Computed values

Compound; Space group; Theory; Energy of mixing from InSb and AlSb in the F-43m structure [meV/atom]
ordered Al0.5In0.5Sb; P-4m2; SCAN+rVV10; 7.346